Simulation summary

At the HSE06 level, orthorhombic RbEuI₃ (space group Cmcm) shows a theoretical least direct gap of 3.14 eV and a theoretical band gap with spin-orbit coupling of 2.84 eV.

According to HSE06, orthorhombic Li₂AlF₅ (space group Cmcm) has a theoretical least direct gap of 10.03 eV and a theoretical band gap with spin-orbit coupling of 10.03 eV.